Relaxed structures from a DFT study of the reaction Si-Si + H2S → Si-SH + H-Si of one molecule with one Si-Si bond in hydrogenated amorphous silicon, with 10% H (modelled as H12Si108)

They can include metastable forms, forms that only their symmetry keeps from distorting, and reference structures, such as a clean host or a free molecule. Many lattices were held, and may come from another functional. Learned potentials proposed many of the starting structures, and made any amorphous part.

A cell of the film with the gas or its products, at a minimum along the reaction's path (14 H, 1 S and 108 Si atoms), relaxed in r2SCAN+rVV10:
123
Lattice="12.8895 0.1706 -0.2173 0.1676 13.565 -0.2378 -0.2162 -0.2357 13.3633" pbc="T T T"
Si 12.483 1.86 -0.197
Si 4.019 8.886 0.165
Si 11.524 10.578 0.241
Si 4.814 13.168 0.23
Si 6.252 6.104 0.422
Si 8.524 5.249 0.608
H 11.058 7.207 0.658
Si 9.569 7.341 0.705
Si 0.897 11.008 0.728
H 11.281 13.401 1.082
Si 3.268 3.275 1.244
H 1.996 4.044 1.204
S 12.425 5.271 1.21
Si 7.216 9.871 1.242
Si 8.585 13.258 1.261
Si 6.577 12.08 1.377
Si 5.705 8.114 1.563
H 11.245 4.905 1.746
Si 7.155 1.756 1.765
H 0.118 3.967 1.845
Si 4.862 4.88 1.849
Si 12.021 0.911 1.861
Si 2.756 9.927 1.874
Si 3.195 13.31 1.942
Si 0.969 12.78 2.21
Si 9.075 9.005 2.344
Si 8.215 3.722 2.372
Si 10.899 10.476 2.566
H 10.975 6.689 3.026
Si 3.4 1.783 3.067
Si 9.709 12.536 3.208
Si 3.565 6.079 3.33
Si 3.905 11.567 3.309
Si 2.517 8.115 3.426
Si 5.632 1.359 3.644
H 12.631 4.496 3.592
Si 6.474 4.686 3.579
Si 6.033 12.508 3.587
Si 10.757 0.999 3.793
Si 4.917 8.065 3.812
Si 9.391 2.819 4.163
Si 10.526 6.741 4.444
Si 12.439 10.304 4.436
Si 8.63 8.117 4.459
Si 0.701 12.208 4.513
Si 6.684 6.814 4.684
Si 8.009 11.962 4.763
Si 0.427 4.538 5.099
Si 2.749 4.647 5.08
Si 5.963 3.127 5.249
Si 2.755 2.246 5.287
Si 1.113 8.33 5.299
Si 2.872 11.951 5.338
Si 10.104 4.658 5.37
Si 12.192 0.627 5.521
Si 12.515 6.783 5.649
Si 7.954 2.126 5.879
Si 8.642 9.999 5.906
Si 0.553 2.448 6.132
H 11.292 4.173 6.144
Si 10.963 10.627 6.24
Si 7.614 -0.013 6.695
Si 3.411 0.411 6.731
Si 6.813 6.233 6.937
Si 11.401 12.868 6.933
Si 3.362 10.34 6.96
Si 2.81 8.035 7.067
Si 5.357 4.423 7.207
Si 8.886 5.198 7.234
Si 3.308 5.575 7.162
Si 5.665 13.449 7.494
Si 8.413 3.067 7.926
Si 12.114 7.258 7.914
Si 12.142 9.588 7.96
Si 7.405 10.015 7.961
Si 5.305 11.185 8.097
Si 9.457 13.286 8.104
Si 1.322 10.614 8.237
Si 0.89 2.795 8.421
Si 6.71 7.859 8.643
Si 0.39 12.701 8.594
Si 1.983 0.746 8.715
Si 10.215 6.183 8.84
Si 6.352 3.267 9.006
Si 2.179 4.656 9.104
Si 9.816 1.828 9.258
Si 8.979 11.263 9.319
Si 2.627 7.92 9.468
Si 5.563 1.129 9.726
Si 11.921 2.895 9.678
Si 0.837 6.47 9.71
Si 11.129 10.387 9.921
Si 8.309 6.858 9.998
Si 4.901 7.543 10.135
Si 2.233 10.037 10.269
Si 4.372 10.937 10.259
Si 12.358 12.372 10.464
Si 7.26 4.787 10.555
Si 3.347 0.904 10.662
H 12.571 2.072 10.75
Si 10.977 4.88 10.679
Si 3.392 4.504 11.252
Si 9.038 1.697 11.428
Si 12.358 6.741 11.409
Si 8.102 11.784 11.413
Si 7.017 0.446 11.476
Si 5.372 5.706 11.508
Si 3.45 12.509 11.632
Si 11.064 8.82 11.715
Si 5.118 9.29 11.651
Si 9.03 4.023 11.912
Si 8.863 8.049 11.946
Si 1.344 11.456 11.941
Si 10.831 0.256 11.978
H 2.421 5.251 12.12
Si 7.295 9.746 12.303
Si 3.693 2.469 12.394
H 0.309 6.4 12.838
H 11.929 3.042 12.942
Si 9.86 12.222 12.941
H 0.834 1.239 13.104
H 2.869 7.569 13.071
Si 5.638 1.315 13.19

A cell of the film after the reaction (14 H, 1 S and 108 Si atoms), relaxed in r2SCAN+rVV10:
123
Lattice="12.8895 0.1706 -0.2173 0.1676 13.565 -0.2378 -0.2162 -0.2357 13.3633" pbc="T T T"
Si 10.169 12.614 -0.326
Si 4.026 8.954 0.123
Si 4.859 13.242 0.14
Si 11.49 10.616 0.194
Si 6.25 6.177 0.382
Si 8.502 5.28 0.575
H 11.089 7.119 0.652
Si 9.605 7.328 0.679
Si 0.874 10.979 0.654
H 11.235 13.233 0.975
H 1.984 4.227 1.121
Si 3.226 3.41 1.187
Si 7.24 9.914 1.205
Si 8.529 13.346 1.234
Si 6.562 12.117 1.333
H 1.71 -0.005 1.519
Si 5.707 8.185 1.526
Si 11.94 0.993 1.821
Si 7.111 1.829 1.754
Si 4.86 4.963 1.806
Si 2.723 9.957 1.821
H 12.672 3.68 1.933
Si 3.342 13.473 1.912
Si 0.753 12.721 2.164
Si 9.084 9 2.31
Si 8.196 3.78 2.354
Si 10.866 10.511 2.527
S 0.393 2.53 2.838
Si 3.346 1.96 3.042
H 11.017 6.699 3.017
Si 3.797 11.624 3.25
Si 9.584 12.504 3.177
Si 3.579 6.164 3.304
H 12.757 5.161 3.422
Si 2.501 8.181 3.41
Si 6.451 4.748 3.549
Si 5.953 12.561 3.524
Si 5.577 1.428 3.602
Si 10.61 0.94 3.697
Si 4.918 8.17 3.774
Si 9.389 2.855 4.124
Si 10.545 6.772 4.433
Si 8.631 8.138 4.435
Si 12.41 10.391 4.395
Si 0.667 12.319 4.517
Si 6.657 6.875 4.652
Si 7.904 11.97 4.743
Si 0.446 4.764 4.987
Si 2.76 4.755 5.065
Si 5.935 3.188 5.216
Si 2.716 2.35 5.268
Si 1.09 8.433 5.28
Si 2.837 12.048 5.316
Si 12.11 0.751 5.423
Si 10.126 4.682 5.354
Si 12.501 6.903 5.698
Si 7.927 2.182 5.831
Si 8.613 10.03 5.886
Si 0.471 2.619 5.978
H 11.257 4.215 6.216
Si 10.932 10.707 6.204
Si 7.573 0.041 6.648
Si 3.372 0.516 6.699
Si 6.778 6.302 6.905
Si 3.34 10.422 6.935
Si 11.372 12.963 6.87
Si 2.78 8.116 7.056
Si 5.331 4.487 7.179
Si 8.854 5.265 7.176
Si 3.297 5.66 7.154
Si 5.457 -0.036 7.694
Si 8.381 3.132 7.875
Si 12.117 9.681 7.939
Si 7.383 10.079 7.946
Si 12.086 7.355 7.953
Si 5.283 11.266 8.066
Si 9.424 13.343 8.057
Si 1.298 10.71 8.206
Si 0.803 2.918 8.305
Si 6.675 7.926 8.619
Si 0.347 12.791 8.55
Si 1.909 0.867 8.654
Si 10.165 6.255 8.797
Si 6.327 3.326 8.97
Si 2.136 4.728 9.066
Si 9.782 1.889 9.204
Si 8.951 11.335 9.312
Si 2.589 7.998 9.462
Si 11.881 2.973 9.617
Si 5.519 1.194 9.693
Si 0.814 6.532 9.744
Si 11.103 10.444 9.903
Si 8.271 6.915 9.972
Si 4.87 7.626 10.114
Si 2.217 10.129 10.235
Si 4.361 11.026 10.235
Si 12.312 12.441 10.423
Si 7.215 4.85 10.519
Si 3.289 1.003 10.609
Si 10.908 4.928 10.619
H 12.579 2.2 10.695
Si 3.36 4.574 11.211
Si 6.977 0.475 11.429
Si 8.962 1.756 11.354
Si 12.307 6.727 11.432
Si 8.157 11.86 11.439
Si 5.335 5.781 11.476
Si 5.13 9.38 11.62
Si 3.403 12.603 11.582
Si 11.057 8.847 11.687
Si 10.759 0.338 11.863
Si 8.978 4.069 11.867
Si 8.861 8.073 11.932
Si 1.308 11.537 11.9
H 2.386 5.313 12.082
Si 7.321 9.806 12.266
Si 3.673 2.546 12.358
H 0.133 6.253 12.925
H 2.878 7.637 13.022
H 0.709 1.32 13.081
Si 5.641 1.413 13.139
Si 12.13 1.668 13.104
H 11.837 3.131 13.065

A cell of the film with the gas or its products, at a minimum along the reaction's path (14 H, 1 S and 108 Si atoms), relaxed in r2SCAN+rVV10:
123
Lattice="12.8895 0.1706 -0.2173 0.1676 13.565 -0.2378 -0.2162 -0.2357 13.3633" pbc="T T T"
Si 12.384 2.073 -0.154
H 12.003 3.51 -0.247
Si 3.98 8.946 0.078
Si 11.489 10.672 0.187
Si 4.77 13.22 0.158
Si 6.192 6.158 0.352
Si 8.463 5.305 0.565
H 11.048 7.13 0.612
Si 9.568 7.358 0.648
Si 0.865 11.079 0.662
H 11.252 13.479 1.03
Si 3.161 3.358 1.167
H 1.849 4.076 1.198
Si 7.181 9.922 1.182
Si 8.535 13.33 1.2
Si 6.537 12.136 1.313
Si 5.658 8.175 1.488
Si 7.101 1.823 1.705
Si 11.983 0.982 1.835
Si 4.785 4.949 1.78
Si 2.722 9.982 1.786
Si 3.163 13.352 1.871
Si 0.933 12.848 2.146
Si 8.175 3.78 2.317
Si 9.061 9.055 2.252
Si 10.85 10.552 2.496
Si 3.378 1.839 2.95
H 10.984 6.628 2.919
Si 9.648 12.593 3.148
Si 3.878 11.6 3.219
H 12.824 4.696 3.272
Si 3.527 6.159 3.288
Si 2.48 8.195 3.368
Si 6.429 4.76 3.498
Si 5.986 12.58 3.523
Si 5.598 1.446 3.601
Si 10.701 1.043 3.745
Si 4.883 8.146 3.74
Si 9.351 2.87 4.107
Si 10.516 6.754 4.333
Si 8.63 8.163 4.361
Si 12.368 10.364 4.366
Si 0.642 12.253 4.437
Si 6.665 6.897 4.585
Si 7.957 12.01 4.703
Si 0.453 4.629 4.892
Si 2.778 4.708 5.048
Si 2.677 2.257 5.137
Si 5.942 3.245 5.195
Si 1.046 8.41 5.222
Si 2.807 11.927 5.227
Si 10.098 4.697 5.312
Si 12.151 0.679 5.457
Si 12.491 6.825 5.559
Si 7.908 2.175 5.814
Si 8.606 10.041 5.834
Si 0.476 2.546 5.998
H 11.254 4.218 6.134
Si 10.908 10.703 6.177
Si 7.542 0.036 6.634
Si 3.307 0.349 6.625
Si 6.833 6.374 6.844
Si 3.305 10.378 6.896
Si 11.338 12.942 6.873
Si 2.707 8.11 7.001
Si 3.271 5.726 7.135
Si 5.382 4.576 7.176
Si 8.864 5.283 7.151
H 2.606 3.023 7.335
Si 5.584 13.449 7.419
S 3.87 2.765 7.816
Si 8.453 3.126 7.825
Si 12.058 7.336 7.846
Si 12.09 9.672 7.9
Si 7.383 10.072 7.903
Si 5.268 11.204 8.022
Si 9.393 13.348 8.044
Si 1.272 10.693 8.181
Si 0.724 2.888 8.357
Si 1.862 0.804 8.631
Si 6.688 7.935 8.585
Si 0.299 12.756 8.556
Si 10.166 6.256 8.778
Si 6.451 3.349 8.953
H 3.596 3.375 9.017
Si 1.992 4.821 9.067
Si 9.763 1.871 9.233
Si 8.939 11.329 9.267
Si 2.566 7.999 9.415
Si 5.556 1.171 9.643
Si 11.826 2.965 9.657
Si 0.724 6.62 9.725
Si 8.272 6.935 9.948
Si 11.09 10.461 9.887
Si 4.853 7.614 10.057
Si 2.193 10.122 10.21
Si 4.338 11.004 10.19
Si 12.295 12.473 10.445
Si 7.228 4.872 10.524
Si 3.307 0.963 10.563
Si 10.888 4.951 10.623
H 12.557 2.204 10.724
Si 3.291 4.61 11.211
Si 6.955 0.492 11.435
Si 8.956 1.771 11.388
Si 5.304 5.773 11.43
Si 12.255 6.782 11.43
Si 8.079 11.848 11.369
Si 5.089 9.358 11.577
Si 3.407 12.583 11.553
Si 11.017 8.892 11.693
Si 8.969 4.09 11.879
Si 8.829 8.102 11.906
Si 1.3 11.538 11.879
Si 10.797 0.404 11.966
H 2.35 5.351 12.113
Si 7.266 9.804 12.246
Si 3.61 2.541 12.314
H 0.135 6.309 12.891
Si 9.835 12.325 12.89
H 2.837 7.628 12.975
Si 5.566 1.386 13.133
H 0.732 1.525 13.106

A cell of the film after the reaction (14 H, 1 S and 108 Si atoms), relaxed in r2SCAN+rVV10:
123
Lattice="12.8895 0.1706 -0.2173 0.1676 13.565 -0.2378 -0.2162 -0.2357 13.3633" pbc="T T T"
H 11.996 3.525 -0.241
Si 12.374 2.089 -0.14
Si 3.983 8.953 0.096
Si 11.513 10.674 0.202
Si 4.76 13.241 0.166
Si 6.188 6.185 0.363
Si 8.452 5.329 0.602
H 11.054 7.123 0.631
Si 9.578 7.369 0.663
Si 0.876 11.134 0.689
H 11.258 13.499 1.048
Si 3.203 3.353 1.135
H 1.854 3.992 1.233
Si 7.198 9.924 1.197
Si 8.585 13.298 1.17
Si 6.553 12.146 1.279
Si 5.661 8.195 1.513
Si 7.243 1.823 1.606
Si 4.751 4.994 1.773
Si 2.718 9.999 1.786
Si 11.961 1.019 1.861
Si 3.17 13.369 1.908
Si 0.928 12.9 2.188
Si 9.077 9.053 2.278
Si 8.149 3.806 2.36
Si 10.87 10.551 2.512
Si 3.548 1.849 2.896
H 10.978 6.58 2.935
Si 9.648 12.577 3.145
Si 3.874 11.594 3.222
H 12.834 4.673 3.286
Si 3.497 6.193 3.293
Si 5.751 1.317 3.435
Si 2.475 8.232 3.386
Si 6.344 4.732 3.515
Si 6.016 12.496 3.516
Si 10.648 1.045 3.758
Si 4.883 8.158 3.762
Si 9.284 2.861 4.153
Si 10.524 6.719 4.351
Si 8.631 8.126 4.375
Si 12.385 10.398 4.388
Si 0.646 12.306 4.481
Si 6.645 6.876 4.611
Si 7.977 11.965 4.709
Si 0.459 4.616 4.906
Si 2.767 4.757 5.067
Si 3.505 2.435 5.153
Si 1.046 8.435 5.244
Si 2.831 11.983 5.238
Si 5.792 3.273 5.27
Si 10.076 4.677 5.35
Si 12.074 0.698 5.491
H 1.628 2.078 5.6
Si 12.508 6.826 5.571
Si 7.767 2.118 5.788
Si 8.621 10.006 5.851
Si 0.289 2.612 6.125
H 11.219 4.185 6.192
Si 10.914 10.698 6.196
Si 7.542 -0.015 6.645
Si 3.383 0.401 6.623
Si 6.814 6.381 6.879
Si 3.306 10.422 6.912
Si 11.335 12.931 6.909
Si 2.723 8.147 7.004
Si 8.836 5.265 7.178
Si 3.271 5.742 7.168
Si 5.362 4.607 7.303
Si 5.602 13.455 7.452
S 3.678 2.846 7.85
Si 8.383 3.101 7.809
Si 12.058 7.329 7.863
Si 12.105 9.672 7.914
Si 7.394 10.078 7.916
Si 5.277 11.214 8.051
Si 9.393 13.349 8.065
Si 1.277 10.72 8.203
Si 0.736 2.935 8.413
Si 1.909 0.888 8.575
Si 6.695 7.953 8.608
Si 0.333 12.802 8.553
Si 10.163 6.236 8.794
Si 6.434 3.36 9.002
H 3.771 3.319 9.122
Si 2.006 4.83 9.065
Si 9.747 1.887 9.223
Si 8.951 11.325 9.275
Si 2.559 8.018 9.421
Si 5.563 1.195 9.647
Si 11.815 2.971 9.682
Si 0.728 6.623 9.737
Si 11.109 10.475 9.898
Si 8.283 6.947 9.963
Si 4.851 7.631 10.064
Si 2.199 10.138 10.232
Si 4.346 11.012 10.217
Si 12.31 12.499 10.437
Si 3.319 0.977 10.541
Si 7.252 4.888 10.553
Si 10.886 4.951 10.659
H 12.49 2.197 10.776
Si 3.288 4.635 11.197
Si 6.962 0.481 11.426
Si 8.952 1.778 11.39
Si 5.309 5.789 11.435
Si 12.262 6.791 11.44
Si 8.089 11.842 11.372
Si 5.094 9.363 11.598
Si 3.407 12.609 11.552
Si 11.04 8.902 11.705
Si 8.971 4.094 11.923
Si 8.85 8.118 11.918
Si 1.303 11.569 11.891
Si 10.802 0.414 11.968
H 2.361 5.352 12.133
Si 3.643 2.562 12.282
Si 7.275 9.804 12.258
H 0.141 6.323 12.903
Si 9.865 12.3 12.869
H 2.851 7.624 12.997
Si 5.586 1.383 13.123
H 0.726 1.534 13.138

A cell of the film with the gas or its products, at a minimum along the reaction's path (14 H, 1 S and 108 Si atoms), relaxed in r2SCAN+rVV10:
123
Lattice="13.5731 0.2809 -0.1255 0.2768 13.2642 -0.0296 -0.1275 -0.0315 12.9481" pbc="T T T"
Si 0.329 1.545 0.029
Si 2.912 10.101 0.034
Si 12.732 11.493 -0.034
H 11.296 1.006 0.117
H 12.333 10.068 0.099
Si 1.512 3.487 0.286
Si 7.245 3.358 0.4
H 12.444 7.892 0.521
Si 10.751 2.319 0.563
H 11.854 3.314 0.64
Si 8.723 8.667 1.006
Si 0.257 7.311 1.107
Si 6.803 7.264 1.083
Si 8.998 12.702 1.102
Si 3.355 2.303 1.208
Si 7.111 1.144 1.307
Si 7.609 10.752 1.293
Si 0.845 5.147 1.8
Si 3.099 5.773 1.817
H 11.884 5.918 1.787
Si 7.404 5.108 1.904
Si 2.893 11.32 2.082
Si 12.753 12.312 2.164
Si 0.154 0.773 2.319
Si 2.558 0.449 2.441
H 11.362 9.557 2.399
Si 10.383 1.966 2.798
Si 10.3 8.56 2.757
Si 10.494 12.888 2.842
Si 3.914 3.899 2.873
Si 11.146 6.383 2.993
Si 5.663 8.065 3.026
Si 1.06 8.497 2.959
Si 3.319 7.624 3.174
Si 6.502 10.235 3.345
Si 0.888 10.784 3.269
Si 9.255 5.181 3.381
Si 6.488 0.772 3.529
Si 12.55 2.459 3.677
Si 5.949 4.567 3.662
Si 4.407 11.053 3.835
Si 0.254 4.166 3.937
Si 4.286 0.1 4.109
Si 9.098 3.067 4.383
Si 8.711 12.83 4.476
Si 6.813 2.75 4.736
Si 2.499 4.062 4.787
Si 6.318 6.603 4.76
Si 12.546 6.107 4.867
Si 0.557 7.479 4.968
Si 9.523 8.873 4.964
Si 8.608 6.652 5.067
Si 2.657 6.503 5.164
Si 7.92 10.643 5.19
H 11.682 11.943 5.315
Si 1.16 11.072 5.624
Si 9.625 1.223 5.776
Si 11.974 1.531 5.799
Si 3.431 10.355 5.869
Si 4.41 0.66 6.371
Si 13.671 9.404 6.417
S 10.899 11.725 6.392
Si 11.322 8.924 6.541
Si 3.038 2.612 6.601
Si 3.526 8.088 6.642
Si 0.391 13.099 6.7
Si 5.559 7.142 6.856
Si 6.183 2.139 6.978
Si 11.608 6.609 6.982
Si 9.379 5.891 7.12
H 11.936 11.913 7.268
Si 6.835 10.754 7.354
Si 4.596 11.734 7.407
Si 8.389 1.764 7.692
Si 1.383 1.564 7.764
Si 11.544 2.642 7.855
Si 4.525 3.403 8.204
Si 9.511 3.779 8.212
Si 6.556 8.624 8.321
Si 8.659 7.626 8.541
Si 10.187 9.431 8.529
Si 4.788 5.711 8.56
Si 0.869 8.428 8.729
Si 8.613 11.233 8.836
Si 13.455 12.758 8.798
Si 3.149 7.563 8.888
Si 13.519 3.141 8.953
Si 12.765 7.103 9.047
Si 8.93 0.236 9.364
Si 3.306 11.554 9.402
Si 11.27 0.841 9.468
Si 1.696 0.226 9.616
Si 1.096 10.593 9.663
Si 0.257 4.943 10.067
Si 4.936 8.547 10.175
Si 6.335 5.568 10.408
Si 11.314 8.546 10.382
Si 3.925 2.921 10.503
Si 9.74 4.51 10.454
Si 8.487 6.461 10.524
Si 7.575 1.407 10.939
Si 12.497 2.225 10.923
H 12.314 9.443 11.022
Si 8.294 10.395 11.007
Si 6.14 3.384 11.166
Si 11.962 4.503 11.179
H 1.153 8.193 11.206
Si 2.265 4.491 11.317
Si 4.369 10.512 11.268
H 9.447 11.147 11.604
Si 9.277 8.313 11.691
Si 1.775 0.19 11.913
Si 1.116 11.275 11.938
Si 8.974 2.924 12.043
Si 5.422 7.017 11.966
H 11.595 12.127 12.039
Si 3.894 1.186 12.117
Si 6.421 11.175 12.19
Si 6.032 0.235 12.318
Si 3.3 6.237 12.508
H 11.922 5.09 12.553
Si 1.778 7.975 12.557
H 9.475 12.732 12.691

A cell of the film with the gas or its products, at a minimum along the reaction's path (14 H, 1 S and 108 Si atoms), relaxed in r2SCAN+rVV10:
123
Lattice="13.5731 0.2809 -0.1255 0.2768 13.2642 -0.0296 -0.1275 -0.0315 12.9481" pbc="T T T"
H 9.643 12.723 -0.07
Si 0.408 1.576 0.024
H 11.35 0.934 0.118
Si 2.977 10.093 0.06
H 12.464 10.069 0.097
Si 1.577 3.51 0.314
Si 7.298 3.309 0.506
H 12.474 7.879 0.545
Si 10.81 2.23 0.617
H 11.906 3.23 0.719
Si 8.752 8.641 1.045
Si 6.837 7.246 1.141
Si 0.288 7.3 1.135
Si 3.421 2.331 1.248
Si 9.088 12.612 1.311
Si 7.644 10.713 1.382
Si 7.185 1.085 1.471
H 11.887 5.877 1.824
Si 0.859 5.134 1.851
Si 3.111 5.772 1.875
Si 13.02 12.377 1.922
Si 7.43 5.09 1.974
Si 2.979 11.338 2.083
Si 0.265 0.849 2.303
Si 2.599 0.472 2.44
H 11.396 9.484 2.384
Si 10.321 8.526 2.787
Si 10.913 12.791 2.793
Si 10.472 1.872 2.87
Si 3.935 3.912 2.939
Si 11.153 6.345 3.032
Si 1.095 8.512 2.963
Si 5.679 8.074 3.069
Si 3.34 7.628 3.221
Si 0.968 10.807 3.219
Si 6.508 10.234 3.416
Si 9.269 5.146 3.472
Si 6.301 0.838 3.641
H 9.025 12.489 3.576
Si 5.954 4.621 3.726
Si 12.604 2.408 3.761
Si 4.422 11.067 3.878
Si 0.274 4.15 4.009
Si 4.168 0.111 4.194
Si 9.058 2.97 4.351
S 11.433 11.571 4.497
Si 6.766 2.794 4.8
Si 6.348 6.642 4.815
Si 8.273 12.879 4.811
Si 2.521 4.073 4.855
Si 12.572 6.125 4.897
Si 0.574 7.506 4.975
Si 9.545 8.904 4.993
Si 8.634 6.662 5.131
Si 2.67 6.522 5.218
Si 7.83 10.573 5.338
H 10.524 11.933 5.438
Si 1.163 11.088 5.596
Si 9.55 1.226 5.846
Si 11.924 1.452 5.875
Si 3.43 10.362 5.901
Si 4.404 0.67 6.443
Si 13.686 9.441 6.417
Si 11.348 8.957 6.561
Si 3.021 2.612 6.675
Si 3.555 8.101 6.695
Si 0.342 13.041 6.736
Si 5.582 7.142 6.914
Si 6.177 2.165 7.043
Si 11.632 6.658 7.018
Si 9.411 5.923 7.185
Si 4.601 11.732 7.446
Si 6.788 10.702 7.475
Si 1.347 1.525 7.782
Si 8.381 1.824 7.776
Si 11.549 2.632 7.902
Si 4.517 3.402 8.273
Si 9.544 3.81 8.296
Si 6.564 8.586 8.426
Si 10.224 9.518 8.535
Si 4.817 5.701 8.614
Si 8.708 7.67 8.589
Si 0.905 8.418 8.725
Si 13.462 12.712 8.824
Si 3.18 7.556 8.939
Si 8.616 11.268 8.866
Si 13.53 3.139 8.986
Si 12.797 7.119 9.08
Si 8.941 0.259 9.41
Si 3.348 11.549 9.432
Si 11.293 0.821 9.506
Si 1.701 0.203 9.636
Si 1.167 10.574 9.638
Si 0.273 4.943 10.115
Si 4.96 8.523 10.255
Si 11.345 8.59 10.385
Si 9.769 4.525 10.545
Si 6.38 5.563 10.462
Si 3.982 2.927 10.577
Si 8.528 6.491 10.57
Si 7.624 1.403 11.029
Si 12.521 2.217 10.953
H 12.363 9.465 11.025
Si 8.358 10.443 11.058
Si 11.996 4.492 11.247
H 1.204 8.191 11.234
Si 6.197 3.381 11.252
Si 2.309 4.509 11.345
Si 4.437 10.515 11.307
H 9.51 11.203 11.644
Si 9.321 8.348 11.724
Si 1.849 0.2 11.927
Si 1.237 11.263 11.882
H 11.674 12.062 11.908
Si 5.458 6.996 12.032
Si 9.027 2.912 12.135
Si 3.968 1.186 12.181
Si 6.484 11.179 12.263
Si 6.11 0.235 12.439
H 11.969 5.036 12.638
Si 3.334 6.233 12.569
Si 1.816 7.973 12.591
Si 12.729 11.442 12.762

A cell of the film after the reaction (14 H, 1 S and 108 Si atoms), relaxed in r2SCAN+rVV10:
123
Lattice="13.5731 0.2809 -0.1255 0.2768 13.2642 -0.0296 -0.1275 -0.0315 12.9481" pbc="T T T"
Si 0.409 1.565 0.019
H 11.354 0.9 0.111
Si 2.979 10.089 0.053
H 12.442 10.072 0.088
H 9.778 12.586 0.133
Si 1.579 3.499 0.304
Si 7.315 3.303 0.485
H 12.48 7.873 0.531
Si 10.81 2.193 0.609
H 11.903 3.198 0.713
Si 8.75 8.636 1.031
Si 6.84 7.228 1.124
Si 0.293 7.296 1.123
Si 3.42 2.32 1.239
Si 7.205 1.078 1.431
Si 7.611 10.687 1.387
Si 9.055 12.567 1.44
Si 0.867 5.13 1.834
H 11.907 5.861 1.809
Si 3.118 5.763 1.864
Si 12.984 12.367 1.948
Si 7.441 5.078 1.956
Si 2.973 11.332 2.08
Si 0.266 0.834 2.301
Si 2.612 0.462 2.443
H 11.398 9.484 2.369
Si 10.329 8.509 2.763
Si 10.487 1.863 2.875
Si 3.94 3.902 2.927
Si 10.896 12.785 2.894
Si 11.171 6.333 3.013
Si 1.096 8.504 2.957
Si 5.672 8.032 3.054
Si 3.336 7.614 3.214
Si 0.961 10.8 3.22
Si 9.284 5.137 3.444
Si 6.486 10.182 3.402
Si 6.37 0.79 3.594
Si 12.624 2.417 3.747
Si 5.97 4.584 3.708
Si 4.423 11.062 3.876
Si 0.29 4.154 3.992
Si 4.22 0.112 4.178
H 11.949 10.759 4.158
Si 9.074 2.979 4.335
Si 6.787 2.755 4.779
Si 2.53 4.072 4.846
Si 6.355 6.606 4.807
S 11.194 11.705 4.753
Si 12.581 6.118 4.887
Si 0.58 7.501 4.973
Si 9.567 8.861 4.971
Si 8.163 12.902 5.044
Si 8.645 6.635 5.113
Si 2.675 6.516 5.215
Si 7.887 10.527 5.25
Si 1.163 11.087 5.596
Si 9.61 1.246 5.817
Si 11.964 1.483 5.869
Si 3.432 10.364 5.897
H 7.336 13.164 6.281
Si 4.412 0.686 6.436
Si 13.689 9.434 6.417
Si 11.351 8.942 6.558
Si 3.02 2.617 6.667
Si 3.563 8.101 6.684
Si 0.356 13.048 6.731
Si 5.585 7.129 6.902
Si 6.177 2.179 7.042
Si 11.644 6.644 7.011
Si 9.425 5.911 7.175
Si 6.816 10.682 7.406
Si 4.623 11.732 7.429
Si 8.401 1.837 7.746
Si 1.359 1.529 7.786
Si 11.564 2.643 7.903
Si 4.514 3.419 8.258
Si 9.559 3.811 8.299
Si 6.575 8.585 8.397
Si 10.225 9.516 8.522
Si 4.804 5.708 8.61
Si 8.716 7.662 8.572
Si 0.909 8.418 8.728
Si 8.612 11.263 8.832
Si 13.469 12.716 8.816
Si 3.187 7.567 8.931
Si -0.03 2.857 9.12
Si 12.805 7.113 9.076
Si 8.944 0.256 9.37
Si 3.36 11.546 9.418
Si 11.295 0.82 9.491
Si 1.713 0.2 9.632
Si 1.171 10.578 9.638
Si 0.281 4.942 10.121
Si 4.976 8.528 10.238
Si 6.386 5.556 10.444
Si 11.349 8.591 10.371
Si 9.778 4.53 10.547
Si 3.99 2.921 10.562
Si 8.53 6.496 10.56
Si 12.52 2.21 10.949
Si 7.633 1.391 11
H 12.367 9.467 11.011
Si 8.356 10.463 11.037
Si 6.207 3.373 11.238
H 1.209 8.187 11.226
Si 2.32 4.502 11.341
Si 12.004 4.485 11.252
Si 4.439 10.512 11.298
H 9.485 11.26 11.623
Si 9.319 8.364 11.707
Si 1.855 0.193 11.924
Si 1.232 11.261 11.889
H 11.676 12.074 11.907
Si 5.467 6.99 12.014
Si 9.041 2.892 12.117
Si 3.975 1.182 12.17
Si 6.485 11.173 12.254
Si 6.119 0.228 12.416
H 11.977 5.016 12.649
Si 3.342 6.229 12.559
Si 1.823 7.969 12.583
Si 12.716 11.446 12.772
